{"formula": "orthorhombic Ba4InO (barium indium oxide)", "sg": "Cmcm", "xc": "optB86b-vdW", "average volume per atom [Å³ per atom]": 36.0}
{"formula": "cubic Sr2AuSb (strontium gold antimonide)", "sg": "Fm-3m", "xc": "r2SCAN+rVV10", "average volume per atom [Å³ per atom]": 30.1}
{"formula": "tetragonal HfTaSi (hafnium tantalum silicide)", "sg": "P4/mbm", "xc": "r²SCAN", "average volume per atom [Å³ per atom]": 17.1}
{"formula": "rhombohedral LuMgAuS3 (lutetium magnesium gold sulfide)", "sg": "R3m", "xc": "HSEsol", "electronic dielectric constant": 4.84, "frequency of the lowest-lying optic mode at the zone centre [cm⁻¹]": 32, "ω_max(Γ) with LO–TO splitting [cm⁻¹]": 414}
{"formula": "orthorhombic FeNi2Pt intermetallic", "sg": "Cmcm", "xc": "r²SCAN", "bulk modulus [GPa]": 220}
{"formula": "tetragonal KSr3Ti2Ta2O12", "sg": "P-4m2", "xc": "r²SCAN", "calculated band gap [eV]": 0.00}
{"formula": "monoclinic BeB6C", "sg": "C2/m", "xc": "HSE", "calculated band gap [eV]": 1.36}
{"formula": "monoclinic GdNi2O4 (gadolinium nickel oxide)", "sg": "P21/c", "xc": "r2SCAN+U", "calculated Eg^dir [eV]": 0.69}
{"formula": "InAl2Sb3", "sg": "Cc", "xc": "HSE", "calculated Eg^dir [eV]": 1.62}
{"formula": "trigonal La3RhAu5In3 intermetallic", "sg": "P3m1", "xc": "r²SCAN", "mass per unit volume [g/cm³]": 10.87, "energy above the convex hull of competing phases [meV/atom]": 59, "cohesive energy (E_coh) [eV per atom]": 4.19, "total density of states (TDOS) at EF [per eV per atom]": 0.61}
{"formula": "BeAl2S4", "sg": "I-4", "xc": "r²SCAN", "net spin moment [μB per atom]": 0.00}
{"formula": "GdFeNi2Cu2", "sg": "Cmmm", "xc": "GGA-PBEsol", "ρph(300 K) along the most conductive axis [μΩ-cm]": 10.37, "mean spin polarization of the phonon-limited electrical conductivity [%]": -59, "absolute value of the average spin polarisation of the phonon-limited current [%]": 59, "phonon-limited current spin polarization P, maximized over direction [%]": 80}
{"formula": "orthorhombic MgSnN2", "xc": "r2SCAN+rVV10", "formation energy from the elements [eV per atom]": -0.56}
{"formula": "monoclinic GaNbO4 (gallium niobium oxide)", "sg": "C2/m", "xc": "r2SCAN with the gap of HSE06, with independent particles", "film extinction coefficient at 193 nm": 0.97, "film refractive index at 193 nm": 2.81}
{"formula": "hexagonal Ca4ZnSi7 (calcium zinc silicide)", "sg": "P-6m2", "xc": "r²SCAN", "formation energy from the elements [eV per atom]": -0.42}
{"formula": "monoclinic YRhB2O6", "sg": "C2/c", "xc": "r²SCAN", "net spin moment [μB per atom]": 0.00}